Computed values

formula  functional  nearest-neighbour distance to Re at the saddle point for the most facile hop [Å]  height h at the TS of the most favorable hop, above the top atom of the clean surface [Å]  Bader partial charge at the lowest-barrier hop's transition state [e]  absolute Hirshfeld spin moment of the adatom at the saddle point of the easiest hop [μ_B]
single Ag atom adsorbed on Re(0001)  r2SCAN+rVV10  2.71  2.32  0.01  0.00